Calculated properties

rev-vdW-DF2 run on AlClF2* → AlClF* + F* on Al/Ni-terminated NiAl(110) finished: Al-F distance in the transition state (breaking bond) = 2.52 Å, magnitude of the transition state's imaginary frequency (rigid slab) = 96 cm-1, net Bader charge on the adsorbate in the transition state = -0.67 e, zero-point correction to the forward barrier = -0.03 eV